Computed values

Fe5Ga (space group C2/m, no. 12), (010) surface, film thickness 8.0 Å / DFT-PBEsol / electronic DOS in a window of about ±0.2 eV centered on the Fermi energy 0.874 states/eV per atom / spin polarisation in the vicinity of the Fermi level -19.41 % / maximum site-projected spin moment 2.559 Bohr magnetons
LaBi3 (space group I4/mmm, no. 139), (100) surface, film thickness 11.8 Å / TM / electronic DOS in a window of about ±0.2 eV centered on the Fermi energy 0.585 states/eV per atom
MgSc2Zn (space group P4/mmm), (110) surface, 9.4 Å film / DFT-PBEsol / electronic DOS in a window of about ±0.2 eV centered on the Fermi energy 1.341 states/eV per atom
LaPdSb2 (space group P4/nmm, no. 129), (100) surface, film thickness 8.9 Å / DFT-HSE06 / electronic DOS in a window of about ±0.2 eV centered on the Fermi energy 0.567 states/eV per atom
CoNiCu3Al5 (space group P4mm, no. 99) / r2SCAN+rVV10 / electronic DOS in a window of about ±0.2 eV centered on the Fermi energy 0.184 states/eV per atom / spin polarisation in the vicinity of the Fermi level 13.25 % / maximum site-projected spin moment 0.860 Bohr magnetons
La2Y4Sn3O2 (space group I4/mmm, no. 139), (101) surface, film thickness 13.7 Å / r2SCAN+rVV10 / electronic DOS in a window of about ±0.2 eV centered on the Fermi energy 0.623 states/eV per atom
IrCo2Pt (space group R-3m, no. 166), (11-20) surface, film thickness 5.3 Å / DFT-r2SCAN / electronic DOS in a window of about ±0.2 eV centered on the Fermi energy 0.800 states/eV per atom / spin polarisation in the vicinity of the Fermi level -67.64 % / maximum site-projected spin moment 2.207 Bohr magnetons
TiWMoAl (space group F-43m), (110) surface, 8.8 Å film / r2SCAN+SOC / electronic DOS in a window of about ±0.2 eV centered on the Fermi energy 0.654 states/eV per atom
Mg3PtAu2 (space group P4/mmm, no. 123), (110) surface, film thickness 11.2 Å / DFT-PBEsol (remark: doubtful) / electronic DOS in a window of about ±0.2 eV centered on the Fermi energy 0.349 states/eV per atom
TaV2Co5 (space group I4/mmm, no. 139), (100) surface, film thickness 3.6 Å / DFT-HSE06 / electronic DOS in a window of about ±0.2 eV centered on the Fermi energy 0.682 states/eV per atom
CuNb2Se6 (space group C2/m, no. 12), 2D sheet, 1 monolayer / r2SCAN+D3(BJ) / electronic DOS in a window of about ±0.2 eV centered on the Fermi energy 0.386 states/eV per atom
Ni6Zn2N (space group Fm-3m, no. 225), (111) surface, film thickness 4.2 Å / DFT-PBEsol / electronic DOS in a window of about ±0.2 eV centered on the Fermi energy 0.957 states/eV per atom
Pd4Te (space group P-421c, no. 114) / DFT-PBEsol / electronic DOS in a window of about ±0.2 eV centered on the Fermi energy 0.402 states/eV per atom
V3Cr2 (space group I4/mmm), (001) surface, 7.3 Å film / DFT-PBEsol / electronic DOS in a window of about ±0.2 eV centered on the Fermi energy 1.160 states/eV per atom
SrGa5 (space group P6/mmm, no. 191) / DFT-r2SCAN / electronic DOS in a window of about ±0.2 eV centered on the Fermi energy 0.402 states/eV per atom
Ba3CaMg2 (space group P4/mmm), (101) surface, 8.2 Å film / DFT-HSE06 / electronic DOS in a window of about ±0.2 eV centered on the Fermi energy 0.907 states/eV per atom
HfTaSi, (100) thin film, roughly 11 angstroms thick, using the ordered phase's crystallographic axes, outermost tantalum atoms replaced by niobium / DFT-HSE06 / electronic DOS in a window of about ±0.2 eV centered on the Fermi energy 0.571 states/eV per atom
V2AlC, (11-20) film, about 7 Å thick (on the ordered crystal's own axes), with Si for the outermost Al / DFT-HSE06 / electronic DOS in a window of about ±0.2 eV centered on the Fermi energy 0.319 states/eV per atom
WCr4 (space group I4/m, no. 87) / DFT-r2SCAN / electronic DOS in a window of about ±0.2 eV centered on the Fermi energy 0.605 states/eV per atom
Cs2TcF6 (space group P-3m1), (11-20) surface, 12.4 Å film / DFT-PBEsol (remark: doubtful: the average over energy may be far from the value at the Fermi level itself, and can even change the other way) / electronic DOS in a window of about ±0.2 eV centered on the Fermi energy 1.828 states/eV per atom
ThCr2Si2-type LaCo2P2 (space group I4/mmm, no. 139), (101) surface, film thickness 7.1 Å / DFT-PBEsol / electronic DOS in a window of about ±0.2 eV centered on the Fermi energy 0.610 states/eV per atom / maximum site-projected spin moment 0.000 Bohr magnetons
Sc2FePt (space group P4/mmm) / DFT-PBEsol / electronic DOS in a window of about ±0.2 eV centered on the Fermi energy 0.264 states/eV per atom
Pt5In (space group Cmmm, no. 65) / optB88-vdW / electronic DOS in a window of about ±0.2 eV centered on the Fermi energy 0.933 states/eV per atom
MoCoNi2Si5 (space group Imm2, no. 44), (010) surface, film thickness 5.7 Å / DFT-HSE06 / electronic DOS in a window of about ±0.2 eV centered on the Fermi energy 0.217 states/eV per atom
NbW3S8 (space group Pm, no. 6), 2D sheet, N = 2 layers / r2SCAN+D3(BJ) / electronic DOS in a window of about ±0.2 eV centered on the Fermi energy 0.273 states/eV per atom
Y2Rh2In (space group Immm, no. 71), (010) surface, film thickness 5.8 Å / DFT-r2SCAN / electronic DOS in a window of about ±0.2 eV centered on the Fermi energy 0.688 states/eV per atom
Hf6CuZn5 (space group Immm), (001) surface, 13.8 Å film / HSE03 / electronic DOS in a window of about ±0.2 eV centered on the Fermi energy 0.600 states/eV per atom
TiCu4 (space group I4/m), (100) surface, 8.7 Å film / DFT-HSE06 / electronic DOS in a window of about ±0.2 eV centered on the Fermi energy 0.417 states/eV per atom
LaNi2Ga (space group R-3m, no. 166) / DFT-HSE06 / electronic DOS in a window of about ±0.2 eV centered on the Fermi energy 0.574 states/eV per atom / average band velocity magnitude at E_F 5.093 10⁵ m/s
Ca2Zn3Al (space group Cm, no. 8) / optB86b-vdW / electronic DOS in a window of about ±0.2 eV centered on the Fermi energy 0.469 states/eV per atom
Sc2Pd2Ag (space group P4/mbm, no. 127), (100) surface, film thickness 3.7 Å / DFT-HSE06 (remark: doubtful) / electronic DOS in a window of about ±0.2 eV centered on the Fermi energy 0.652 states/eV per atom
Ta2NbCo9 (space group R-3m, no. 166), (0001) surface, film thickness 12.3 Å / HSEsol / electronic DOS in a window of about ±0.2 eV centered on the Fermi energy 0.266 states/eV per atom / spin polarisation in the vicinity of the Fermi level 13.55 % / maximum site-projected spin moment 1.750 Bohr magnetons